Simulation summary

1. the reaction CH3CH* → CH3* + CH* on Mo/N-terminated β-Mo2N(001): optB88-vdW//rev-vdW-DF2 (remark: not checked against measurements) reaction energy with each species adsorbed separately -0.59 eV